crystal & symmetry & system & functional & remark & result \\
\hline
a-InGaZnO$_4$ (cooling rate 270 K/ps) & - & Zn atom (bonded to 5 O; 3.55 Å from the defect) at interstitial H (charge +1; as a hydroxyl; nearest metals Ga at 2.3 Å, In at 2.5 Å, Ga at 2.5 Å, Zn at 2.6 Å and Ga at 2.7 Å) & HSE06 on r²SCAN geometries & such values missed their lab check; a learned potential made the glass; the sign means little, as η is near 1 & quadrupole coupling C_Q of ⁶⁷Zn -19.4 MHz \\
OH⁻-induced splitting of the Si–N bond of the water-solvated silicon nitride cluster Si(NH$_2$)$_2$(OH)-NHSiH$_3$ & - & 3 further explicit waters, etchant at 1 mol/L, associative path & PBE0-D3(BJ)/SMD//B3LYP-D4 & this method missed its lab check & Gibbs energy of the reactant complex relative to the separated reactants (25 °C) -6.8 kJ/mol; Gibbs energy of the first transition state relative to the separated reactants (Si-O forms, 25 °C) 55.7 kJ/mol; Gibbs energy of the first intermediate relative to the separated reactants (adduct, 25 °C) 24.3 kJ/mol; Gibbs energy of the second transition state relative to the separated reactants (H transfer, 25 °C) 54.2 kJ/mol; Gibbs energy of the second intermediate relative to the separated reactants (adduct, 25 °C) 56.9 kJ/mol; Gibbs energy of the product complex relative to the separated reactants (25 °C) -24.4 kJ/mol \\
RhAl & Pm-3m & free-standing 1.94 nm thick (100) film, 13 atomic layers, both faces Al-terminated & PBEsol on rescaled r²SCAN geometries & - & density of states at the Fermi level 0.560 states/(eV atom) \\
amorphous In-Ga-Zn-O (In:Ga:Zn = 3:2:1) & - & O atom (bonded to 1 In, 1 Ga and 1 Zn at 1.84 to 2.00 Å), defect-free, quenched sample 1 & HSE06 on r²SCAN geometries & such values missed their lab check; a learned potential made the glass & quadrupole coupling C_Q of ¹⁷O 5.67 MHz \\